Calculated properties

When KSrSb (F-43m) is calculated with SevenNet-l3i5 (machine-learned potential), the energy of formation is -0.69 eV/atom.

When Cd5HgTe6 (P31m) is calculated with HSE, the energy of formation is -0.53 eV/atom.

When PtGe2 (Fm-3m) is calculated with rev-vdW-DF2, the energy of formation is -0.27 eV/atom.

When Sn3Zn2O8 (C2/m) is calculated with SOGGA (remark: doubtful: it includes the strain energy of another functional's geometry), the energy of formation is -1.58 eV/atom.

We ran rVV10 on Ga3BiSe6 (Pm) and found that its energy of formation is -0.43 eV/atom.

We ran r²SCAN on W2Co6Al3Cu (I4mm) and found that its energy of formation is -0.14 eV/atom.

When Sr3OTe2 (P-3m1) is calculated with MS2 (remark: doubtful: it includes the strain energy of another functional's geometry), the energy of formation is -1.94 eV/atom.

When Pt5Au (P4/mmm) is calculated with LAK, the energy of formation is 0.02 eV/atom.

We ran HSE on BiHf4Zn4Sb3 (I4mm) and found that its energy of formation is -0.35 eV/atom.

When Ge3Si11 (I-4m2) is calculated with PET-OMat-S (machine-learned potential), the energy of formation is 0.01 eV/atom.

We ran r2SCAN+SOC on PdPtAgTa (I-4m2) and found that its energy of formation is -0.24 eV/atom.

When SnNb2S6 (P-3m1) is calculated with GGA-PBEsol (remark: doubtful: it includes the strain energy of another functional's geometry), the energy of formation is -0.85 eV/atom.